Calculated properties

1. monoclinic Cd3Mg3S5Se [Pm]: M05 calculated widest gap near the Fermi level 3.751 eV, calculated gap between filled and empty levels 3.751 eV
2. Y6PdBi2 [P31m], neutral Bi vacancy, 27-atom cell: HSE06 density of states within about 0.4 eV of the Fermi level 0.958 states/eV per atom
3. trigonal W2Nb2S7Te [P3m1], tantalum on the tungsten site (site 2 of 2), 1 in 6: PET-MAD-S 1.6 (machine-learned potential) (remark: doubtful: it includes the strain energy of another functional's geometry) substitution energy -1.2 eV
4. CaSc4NiO8 [R3m]: TM largest spin moment on one atom 1.604 μB
5. tetragonal BiSn2Pd9 [P4/mmm]: PET-OMAD-S (machine-learned potential) elastic constant C44 57.20 GPa, Poisson's ratio (Hill average) 0.347
6. orthorhombic Mg2RaS3 [Immm], bismuth on the sulfur site (6-fold site), 1 in 27: DD-r²SCANH calculated gap between filled and empty levels 1.723 eV, net spin moment of the cell 1 μB, largest spin moment on one atom 0.367 μB
7. SiO2 [P6322], Zn substituting for Si, 1 in 12: r2SCAN calculated widest gap near the Fermi level 5.445 eV, calculated gap between filled and empty levels 0.282 eV; vs measured: undoped SiO2 (phase not stated): band gap = 9.0 eV (300 K)
8. tetragonal AuRu4Sc5(101) surface [P4/mmm], 9.4 Å film: HSE06 density of states within about 0.2 eV of the Fermi level 0.459 states/eV per atom
9. orthorhombic PdIrSi2(010) surface [Pmc21], 18.2 Å film: optB88-vdW work function 4.4 eV
10. tetragonal In4Pd2Rh [I4/mmm], neutral rhodium antisite on the palladium site, 28-atom cell: r²SCAN+SOC density of states within about 0.4 eV of the Fermi level 0.450 states/eV per atom
11. monoclinic GaCoZr2(010) surface [P21/m], 3.7 Å film: HSE06 work function 3.9 eV
12. triclinic Ag2HPS4 [P1]: r2SCAN (remark: doubtful) mean electron effective mass 0.65 m_e